Within r2SCAN + spin-orbit coupling, Ti4Co3Zn (Pmmm) is found to have a spin magnetization of 0.28 T. Within r2SCAN + spin-orbit coupling, KRaGdWO6 (F-43m) is found to have a spin magnetization of 0.54 T. gersdorffite (nickel arsenic sulfide) (P2$_{1}$3) was studied in r2SCAN + spin-orbit coupling, where its spin magnetization equals 0.09 T. Within r2SCAN + spin-orbit coupling, cubic Ni$_{4}$Co$_{25}$ (I$\bar{4}$3m) is found to have a spin magnetization of 1.78 T. Within r2SCAN + spin-orbit coupling, monoclinic NH$_{4}$GdP$_{4}$O$_{12}$ (C2/c) is found to have a spin magnetization of 0.34 T. Within r2SCAN + spin-orbit coupling, tetragonal TaSnNiO$_{6}$ (P4$_{2}$nm) is found to have a spin magnetization of 0.12 T. monoclinic FeV$_{10}$ (C2/m) was studied in r2SCAN + spin-orbit coupling, where its spin magnetization equals 0.13 T. Within r2SCAN + spin-orbit coupling, orthorhombic Fe$_{10}$LaSi$_{2}$ (Immm) is found to have a spin magnetization of 1.63 T. Within r2SCAN + spin-orbit coupling, orthorhombic Fe$_{5}$V$_{3}$Ti$_{4}$ (Amm2) is found to have a spin magnetization of 0.33 T. tetragonal AlNi$_{9}$Mn$_{2}$ (P4/mmm) was studied in r2SCAN + spin-orbit coupling, where its spin magnetization equals 1.03 T. Within r2SCAN + spin-orbit coupling, cubic MnMoV$_{2}$ (Fm$\bar{3}$m) is found to have a spin magnetization of 0.10 T. cubic RuCoMnNb (F$\bar{4}$3m) was studied in r2SCAN + spin-orbit coupling, where its spin magnetization equals 1.04 T. Within r2SCAN + spin-orbit coupling, orthorhombic CsVO$_{5}$P (P2$_{1}$2$_{1}$2$_{1}$) is found to have a spin magnetization of 0.08 T. Within r2SCAN + spin-orbit coupling, TiOF (P41212) is found to have a spin magnetization of 0.33 T. Within r2SCAN + spin-orbit coupling, B2 CoTi (Pm$\bar{3}$m) is found to have a spin magnetization of 0.39 T. Within r2SCAN + spin-orbit coupling, L10 FeNi (P4/mmm) is found to have a spin magnetization of 1.84 T. Experimentally, FeNi (Fm-3m) has a saturation magnetisation of 1.6 T (300 K, saturation flux density, quasi-static). EuMg3SiN4 (I4_1/a, #88) was studied in r2SCAN + spin-orbit coupling, where its spin magnetization equals 0.73 T. MgNi4Rh (F-43m) was studied in r2SCAN + spin-orbit coupling, where its spin magnetization equals 0.48 T. Within r2SCAN + spin-orbit coupling, MnCo3Ga4 (P4/mmm) is found to have a spin magnetization of 0.26 T. Within r2SCAN + spin-orbit coupling, orthorhombic NiFe$_{3}$B$_{2}$ (Fmm2) is found to have a spin magnetization of 1.59 T. tetragonal AlNi$_{15}$Mn$_{4}$ (P4/mmm) was studied in r2SCAN + spin-orbit coupling, where its spin magnetization equals 1.20 T. Within r2SCAN + spin-orbit coupling, ZnAlCr4S8 (F-43m) is found to have a spin magnetization of 0.59 T. Within r2SCAN + spin-orbit coupling, Ta6CrAl (Pm-3) is found to have a spin magnetization of 0.11 T. VF4 (Pbam) was studied in r2SCAN + spin-orbit coupling, where its spin magnetization equals 0.19 T.